Simulation summary

AgCuIn2Se4 in I-42m, (101) surface, ending in half a plane of Cu over Se by r2SCAN+rVV10 -> average surface stress (fxx + fyy)/2 (positive in tension) 0.6 N/m
Ca3Tl intermetallic in Fm-3m, cubic, (100) slab, outermost layer a half layer of Ca, subsurface CaTl by r²SCAN -> average surface stress (fxx + fyy)/2 (positive in tension) 1.7 N/m
NbCoP (niobium cobalt phosphide) in Pnma, orthorhombic, (210) slab, outermost layer P, subsurface Nb by r²SCAN -> average surface stress (fxx + fyy)/2 (positive in tension) 3.2 N/m
UPdSn in P63/mmc, (0001) surface, ending in half a plane of U over PdSn by r²SCAN -> average surface stress (fxx + fyy)/2 (positive in tension) 1.8 N/m
SrRh2B2N in I4/mmm, tetragonal, (112) slab, outermost layer B, subsurface SrRh2N by r²SCAN -> average surface stress (fxx + fyy)/2 (positive in tension) 1.4 N/m
AuIn4S3 (gold indium sulfide) in Pmmn, orthorhombic, (100) slab, outermost layer AuIn4S3, subsurface AuIn4S3 by r2SCAN+rVV10 -> average surface stress (fxx + fyy)/2 (positive in tension) 0.5 N/m
Fe2AlO4 spinel, (111) slab, outermost layer a half layer of Fe, subsurface Al by r²SCAN -> average surface stress (fxx + fyy)/2 (positive in tension) -3.4 N/m
MgB2O4 in C2/c, (100) surface, ending in B over 2 O by r²SCAN -> average surface stress (fxx + fyy)/2 (positive in tension) 1.9 N/m
SrIrIn6 intermetallic in Pmma, orthorhombic, (011) slab, outermost layer Sr (out of SrIn2), subsurface In, In, 2 In (out of SrIn2) and Ir by r²SCAN -> average surface stress (fxx + fyy)/2 (positive in tension) 0.9 N/m
chalcopyrite CdSnAs2 in I-42d, (110) surface, ending in CdSnAs2 over CdSnAs2 by r2SCAN+rVV10 -> average surface stress (fxx + fyy)/2 (positive in tension) 0.7 N/m
CoGa5 intermetallic in I4/mcm, tetragonal, (001) slab, outermost layer a half layer of Ga, subsurface 2 Ga by r²SCAN -> average surface stress (fxx + fyy)/2 (positive in tension) 1.6 N/m
ScPd intermetallic in Pm-3m, cubic, (100) slab, outermost layer a half layer of Pd, subsurface Sc by r²SCAN -> average surface stress (fxx + fyy)/2 (positive in tension) 0.6 N/m
L21 Ru2CrSn, (100) slab, outermost layer a half layer of Ru, subsurface CrSn by r²SCAN -> average surface stress (fxx + fyy)/2 (positive in tension) 2.2 N/m
GeTaS3 in Pnma, orthorhombic, (001) slab, outermost layer S (out of TaS2), subsurface Ge, S, TaS (out of TaS2) and TaS2 by r2SCAN+rVV10 -> average surface stress (fxx + fyy)/2 (positive in tension) 0.2 N/m
TmCoSn intermetallic in Pnma, orthorhombic, (100) slab, outermost layer Tm, subsurface Co by r²SCAN -> average surface stress (fxx + fyy)/2 (positive in tension) 1.0 N/m
Rh2WO6 (rhodium tungsten oxide) in P4_2/mnm, tetragonal, (110) slab, outermost layer 3 O, subsurface Rh4W2O6 by r²SCAN -> average surface stress (fxx + fyy)/2 (positive in tension) 0.5 N/m
Zn2TeSe in P-4m2, (112) surface, ending in Zn2TeSe over Zn2TeSe by r2SCAN+rVV10 -> average surface stress (fxx + fyy)/2 (positive in tension) 0.4 N/m
Zn2HfO4 (zinc hafnium oxide) in C2/m, monoclinic, (100) slab, outermost layer Zn, subsurface O by r²SCAN -> average surface stress (fxx + fyy)/2 (positive in tension) -0.1 N/m
TaRuRhZn intermetallic in F-43m, cubic, (110) slab, outermost layer TaRuRhZn, subsurface TaRuRhZn by r²SCAN -> average surface stress (fxx + fyy)/2 (positive in tension) 3.5 N/m
CsAgO in I4/mmm, (101) surface, ending in half a plane of Cs over O by r2SCAN+rVV10 -> average surface stress (fxx + fyy)/2 (positive in tension) 0.2 N/m
LiMg4Ru2H13 (lithium magnesium ruthenium hydride) in P6_3/mmc, hexagonal, (0001) slab, outermost layer MgH3, subsurface Ru by r²SCAN -> average surface stress (fxx + fyy)/2 (positive in tension) 0.0 N/m
PrPdPb intermetallic in P-62m, hexagonal, (10-10) slab, outermost layer Pr, subsurface Pd by r²SCAN -> average surface stress (fxx + fyy)/2 (positive in tension) 1.1 N/m
La3Ni4Al2 intermetallic in C2/m, monoclinic, (100) slab, outermost layer a half layer of La, subsurface Ni by r²SCAN -> average surface stress (fxx + fyy)/2 (positive in tension) 0.7 N/m
SrMgIn3 intermetallic in I-4m2, tetragonal, (112) slab, outermost layer In, subsurface SrMgIn by r²SCAN -> average surface stress (fxx + fyy)/2 (positive in tension) 1.0 N/m
SrMg2Bi2 intermetallic in P-3m1, trigonal, (10-11) slab, outermost layer Mg, subsurface Bi by r2SCAN+rVV10 -> average surface stress (fxx + fyy)/2 (positive in tension) 0.3 N/m
δ-tantalum mononitride, (331) slab, outermost layer a half layer of Ta, subsurface N by r²SCAN -> average surface stress (fxx + fyy)/2 (positive in tension) 1.0 N/m
TiPtSi (titanium platinum silicide) in Pnma, orthorhombic, (001) slab, outermost layer Pt, subsurface Si by r²SCAN -> average surface stress (fxx + fyy)/2 (positive in tension) 2.6 N/m
Sc3AsTe in P2_1/m, monoclinic, (001) slab, outermost layer Sc, subsurface Te by r²SCAN -> average surface stress (fxx + fyy)/2 (positive in tension) 0.5 N/m
BaZn2O3 in Immm, (011) surface, ending in half a plane of Ba over O by r²SCAN -> average surface stress (fxx + fyy)/2 (positive in tension) 1.7 N/m
MgIr2 in P63/mmc, (10-10) surface, ending in Mg2Ir over 2 Ir by r²SCAN -> average surface stress (fxx + fyy)/2 (positive in tension) 1.7 N/m
FeSi-type ZrSb, (100) slab, outermost layer ZrSb, subsurface ZrSb by r²SCAN -> average surface stress (fxx + fyy)/2 (positive in tension) 1.6 N/m
SrPtIn6 in P4/mmm, (001) surface, ending in half a plane of Sr over In by r²SCAN -> average surface stress (fxx + fyy)/2 (positive in tension) 1.4 N/m